{"compound": "Al1 Cu1 Ge1 Se4 (110) surface", "space_group": "I4̄", "system": "a half-occupied layer of AlSe₂ termination above Se, from the bulk band edges", "method": "DFT (r2SCAN)", "E_vac − E_CBM [eV]": 4.87}
{"compound": "Ba4 F4 Ga2 Mn1 S6 (201) surface", "space_group": "Cmce", "system": "S termination above Ga, from the bulk band edges", "method": "hybrid DFT (HSE06)", "E_vac − E_CBM [eV]": 1.40}
{"compound": "Lu2 Mo1 O6 (103) surface", "space_group": "I4̄2m", "system": "O termination above O and Lu, from the bulk band edges", "method": "DFT (r2SCAN)", "E_vac − E_CBM [eV]": 3.85}
{"compound": "ordered ZnSn₀.₅Ge₀.₅As₂ (001) surface", "space_group": "I4̄", "system": "a half-occupied layer of As termination above ZnSn, from the bulk band edges", "method": "DFT (r2SCAN)", "E_vac − E_CBM [eV]": 4.56}
{"compound": "C₁₀H₁₀Cl₄MnN₂ (110) surface", "space_group": "C2/c", "system": "HCl termination above Mn, from the bulk band edges", "method": "hybrid DFT (HSE06)", "E_vac − E_CBM [eV]": 5.05}
{"compound": "scheelite-type BaMoO4", "space_group": "I41/a", "system": "(101) surface, ending in Ba over O, from the bulk band edges", "method": "DFT (r2SCAN)", "E_vac − E_CBM [eV]": 1.41}
{"compound": "ordered AgAlTe₁.₅S₀.₅ (111̄) surface", "space_group": "C2", "system": "AgAlTe termination above S, from the bulk band edges", "method": "hybrid DFT (HSE06)", "E_vac − E_CBM [eV]": 3.61}
{"compound": "RbTbSe2", "space_group": "R-3m", "system": "(10-11) surface, ending in half a plane of Rb over Se, from the bulk band edges", "method": "r2SCAN+rVV10", "remark": "4f levels left out", "E_vac − E_CBM [eV]": 2.23}
{"compound": "Br2 Li5 N1 (011) surface", "space_group": "Immm", "system": "LiBr termination above Li, from the bulk band edges", "method": "DFT (r2SCAN)", "E_vac − E_CBM [eV]": 1.31}
{"compound": "Ag1 Ba2 O6 Te1 (112) surface", "space_group": "I4/m", "system": "O termination above O and O, from the bulk band edges", "method": "hybrid DFT (HSE06)", "E_vac − E_CBM [eV]": 5.49}
{"compound": "CaV3O7", "space_group": "Pnma", "system": "(201) surface, ending in O (out of VO) over O, CaO2, CaVO2, V (out of VO) and 2 O, from the bulk band edges", "method": "hybrid DFT (HSE06)", "E_vac − E_CBM [eV]": 2.78}
{"compound": "Ba2P2TeO9", "space_group": "P-1", "system": "(001) surface, ending in O over Ba, from the bulk band edges", "method": "DFT (r2SCAN)", "E_vac − E_CBM [eV]": 2.19}
{"compound": "Ba12Cl5F19", "space_group": "P-62m", "system": "(10-10) surface, ending in F over Ba, from the bulk band edges", "method": "hybrid DFT (HSE06)", "E_vac − E_CBM [eV]": -0.32}
{"compound": "CdZn3O4", "space_group": "Pmn21", "system": "(110) surface, ending in CdO over ZnO, from the bulk band edges", "method": "hybrid DFT (HSE06)", "E_vac − E_CBM [eV]": 4.55}
{"compound": "Ag1 F6 O2 S1 Sb1 (010) surface", "space_group": "P2₁/c", "system": "O (out of SO) termination above F, F, O, S (out of SO) and 2 F, from the bulk band edges", "method": "DFT (r2SCAN)", "E_vac − E_CBM [eV]": 5.41}
{"compound": "C₅H₉ErN₂O₈ (100) surface", "space_group": "C222₁", "system": "a half-occupied layer of H₆C₄ termination above 2 H, from the bulk band edges", "method": "hybrid DFT (HSE06)", "remark": "4f levels left out", "E_vac − E_CBM [eV]": 1.70}
{"compound": "Rb2C2O4", "space_group": "Pbam", "system": "(111) surface, ending in O over Rb, from the bulk band edges", "method": "DFT (r2SCAN)", "E_vac − E_CBM [eV]": 1.85}
{"compound": "MgZnSnF6", "space_group": "P312", "system": "(10-10) surface, ending in Zn over 2 F, from the bulk band edges", "method": "DFT (r2SCAN)", "E_vac − E_CBM [eV]": 2.42}
{"compound": "Cd1 S1 (011̄2) surface", "space_group": "R3m", "system": "a half-occupied layer of S termination above Cd and Cd, from the bulk band edges", "expt.": "Cd1 S1 (P63mc): electron affinity = 4.5 eV (approximate value)", "method": "r2SCAN+rVV10", "E_vac − E_CBM [eV]": 5.02}
{"compound": "ordered Mg₀.₅Cd₀.₂₅Zn₀.₂₅S (102) surface", "space_group": "I4̄2m", "system": "Mg₂CdZnS₄ termination above Mg₂CdZnS₄, from the bulk band edges", "method": "DFT (r2SCAN)", "E_vac − E_CBM [eV]": 3.67}
{"compound": "Ba1 S5 Sn2 (010) surface", "space_group": "Pccn", "system": "a half-occupied layer of BaS termination above S, from the bulk band edges", "method": "r2SCAN+rVV10", "E_vac − E_CBM [eV]": 3.50}
{"compound": "ordered Ba₀.₅Sr₀.₅Te₀.₅Se₀.₅ (101̄1) surface", "space_group": "R3m", "system": "a half-occupied layer of Te termination above Sr, from the bulk band edges", "method": "hybrid DFT (HSE06)", "E_vac − E_CBM [eV]": 3.20}
{"compound": "Cl4 Er1 Na1 (010) surface", "space_group": "P2/c", "system": "2 Cl termination above Na, from the bulk band edges", "method": "r2SCAN+rVV10", "remark": "4f levels left out", "E_vac − E_CBM [eV]": 2.35}
{"compound": "K2 Mo1 O4 (201̄) surface", "space_group": "C2/m", "system": "K termination above O, from the bulk band edges", "method": "hybrid DFT (HSE06)", "E_vac − E_CBM [eV]": -0.03}
{"compound": "As2 S2 Se1 (100) surface", "space_group": "P2₁/c", "system": "S termination above As, from the bulk band edges", "method": "r2SCAN+rVV10", "E_vac − E_CBM [eV]": 4.35}
{"compound": "Ba1 Bi2 Se4 (130) surface", "space_group": "Cmcm", "system": "BaSe termination above 2 Se, from the bulk band edges", "method": "hybrid DFT (HSE06)", "E_vac − E_CBM [eV]": 3.79}
{"compound": "KClO3", "space_group": "Pnma", "system": "(010) surface, ending in O over KClO, from the bulk band edges", "method": "hybrid DFT (HSE06)", "E_vac − E_CBM [eV]": 0.72}
{"compound": "ordered CuAlTe₀.₅S₁.₅ (201̄) surface", "space_group": "C2", "system": "S termination above Al, from the bulk band edges", "method": "hybrid DFT (HSE06)", "E_vac − E_CBM [eV]": 3.79}
{"compound": "AgCuAl2Te4", "space_group": "I-4", "system": "(101) surface, ending in Ag over Te, from the bulk band edges", "method": "r2SCAN+rVV10", "E_vac − E_CBM [eV]": 3.46}
{"compound": "H6 K2 N3 Na1 (100) surface", "space_group": "P4₂/m", "system": "a half-occupied layer of K termination above 2 H, from the bulk band edges", "method": "DFT (r2SCAN)", "E_vac − E_CBM [eV]": 0.26}
{"compound": "K3 N1 O3 (100) surface", "space_group": "I4cm", "system": "K termination above O, from the bulk band edges", "method": "DFT (r2SCAN)", "E_vac − E_CBM [eV]": 1.63}
{"compound": "stannite Cu₂ZnSiTe₄ (110) surface", "space_group": "I4̄2m", "system": "Cu₂Te₂ termination above ZnSiTe₂, from the bulk band edges", "method": "hybrid DFT (HSE06)", "E_vac − E_CBM [eV]": 4.60}